Simulation summary

| formula | case | theory | remark | result |
|---|---|---|---|---|
| bare MgO(100) | reaction Mg* + TiCl4(g) → [1 Ti in Mg's place, with 2 Cl adsorbed]* + MgCl2(g) at a top Mg atom (originally bonded to 5 O), 1.41 nm² cell | HSE06-D3(BJ)//r2SCAN+rVV10 | not checked against measurements | reaction energy ΔE of the surface conversion -0.88 eV |
| the gas-phase dissociative ionization e⁻ + Ir(NO) → Ir⁺ + NO + 2 e⁻ | - | B2GP-PLYP-D3(BJ)//ωB97X-D3(BJ) | not checked against measurements; includes a large, rough spin-orbit shift; a ground state's spin is unsure | reaction threshold energy from thermochemistry at 0 K 12.21 eV |